Computed values

When the In-Ga-Bi compound InGa₂Bi₃ (P3m1) ((0001)-plane biaxial strain: -0.8%) is calculated with GGA-PBE, the density of states within about 0.2 eV of the Fermi level is 0.126 states/eV per atom, the energy relative to the unstrained cell is 0.981 meV/atom and the mean in-plane stress, positive in tension is -0.553 GPa. We ran GGA-PBEsol on In2AlAs3 (I-4m2) and found that its elastic Debye temperature is 272.7 K. When γ-Ge₃N₄ (Fd3̄m) is calculated with PET-OMat-S (machine-learned potential), the volume is 10 Å³ per atom. When Pt₂SSeTe₂ (Pm) ((001)-plane biaxial strain: +2%) is calculated with r²SCAN+rVV10, the density of states within about 0.2 eV of the Fermi level is 0.264 states/eV per atom, the energy relative to the unstrained cell is 5.159 meV/atom and the mean in-plane stress, positive in tension is 1.887 GPa. We ran MACE-MPA-0 (machine-learned potential) on CsLiTa₂O₆ (cesium lithium tantalum oxide) (Fm3̄m) and found that its formation energy is -2.6 eV per atom. When a nanosheet of SnO (tin oxide) is calculated with LDA, the electron affinity is 3.3 eV. We ran rev-vdW-DF2 on WReS4 (P-6m2) and found that its density of states within about 0.2 eV of the Fermi level is 0.610 states/eV per atom. We ran GGA-PBE on the Pd-Cu-Sn compound PdCuSn₂ (P3̄m1) and found that its computed band gap is 0.0 eV.